Within DFT (r2SCAN), Ba2Zn2AsPO (Cm) is found to have a vibrational free energy (50 K) of 29 meV/atom, a vibrational free energy (100 K) of 24 meV/atom, a vibrational free energy (200 K) of 3 meV/atom, a vibrational free energy (298 K) of -29 meV/atom, a vibrational free energy (600 K) of -171 meV/atom and a vibrational free energy (1000 K) of -418 meV/atom.

Ba3As2P (No. 189) was studied in r²SCAN+rVV10, where its vibrational free energy (50 K) equals 21 meV/atom, its vibrational free energy (100 K) equals 14 meV/atom, its vibrational free energy (200 K) equals -13 meV/atom, its vibrational free energy (298 K) equals -51 meV/atom, its vibrational free energy (600 K) equals -214 meV/atom and its vibrational free energy (1000 K) equals -490 meV/atom.

BiLi6KO6 (No. 166) was studied in DFT (r2SCAN), where its vibrational free energy (50 K) equals 71 meV/atom, its vibrational free energy (100 K) equals 70 meV/atom, its vibrational free energy (200 K) equals 63 meV/atom, its vibrational free energy (298 K) equals 49 meV/atom, its vibrational free energy (600 K) equals -28 meV/atom and its vibrational free energy (1000 K) equals -185 meV/atom.

Within DFT (r2SCAN), TiEuO3Cl (No. 12) is found to have a vibrational free energy (50 K) of 57 meV/atom, a vibrational free energy (100 K) of 55 meV/atom, a vibrational free energy (200 K) of 44 meV/atom, a vibrational free energy (298 K) of 24 meV/atom, a vibrational free energy (600 K) of -75 meV/atom and a vibrational free energy (1000 K) of -262 meV/atom.

Within DFT (r2SCAN), Ba3NF3 (No. 11) is found to have a vibrational free energy (50 K) of 29 meV/atom, a vibrational free energy (100 K) of 25 meV/atom, a vibrational free energy (200 K) of 3 meV/atom, a vibrational free energy (298 K) of -29 meV/atom, a vibrational free energy (600 K) of -170 meV/atom and a vibrational free energy (1000 K) of -416 meV/atom.

ZnGdPO (No. 166) was studied in DFT (r2SCAN), where its vibrational free energy (50 K) equals 43 meV/atom, its vibrational free energy (100 K) equals 40 meV/atom, its vibrational free energy (200 K) equals 26 meV/atom, its vibrational free energy (298 K) equals 2 meV/atom, its vibrational free energy (600 K) equals -113 meV/atom and its vibrational free energy (1000 K) equals -323 meV/atom.

Within DFT (r2SCAN), Mn3ZnC (Pm-3m) is found to have a vibrational free energy (50 K) of 50 meV/atom, a vibrational free energy (100 K) of 47 meV/atom, a vibrational free energy (200 K) of 34 meV/atom, a vibrational free energy (298 K) of 11 meV/atom, a vibrational free energy (600 K) of -99 meV/atom and a vibrational free energy (1000 K) of -301 meV/atom.

Within r²SCAN+rVV10, Sr2P2Se6 (No. 14) is found to have a vibrational free energy (50 K) of 32 meV/atom, a vibrational free energy (100 K) of 27 meV/atom, a vibrational free energy (200 K) of 4 meV/atom, a vibrational free energy (298 K) of -28 meV/atom, a vibrational free energy (600 K) of -171 meV/atom and a vibrational free energy (1000 K) of -419 meV/atom.